lead metasilicate (Pmmn, No. 59)
functional: rev-vdW-DF2
remark: doubtful
mh* (harmonic average over directions): 1.698 mₑ

Mg2SnSe4 (Fd-3m, No. 227)
functional: PBEsol
theoretical electronic band gap: 0.00 eV

ZrSnPtS6 (P3m1), -0.5% biaxial strain in the (0001) plane
functional: ωB97X
theoretical electronic band gap: 5.83 eV

CaIn2Te4 (I422, No. 97), -1.5% isotropic strain within the (001) plane
functional: revTPSS
average electron effective mass: 0.23 mₑ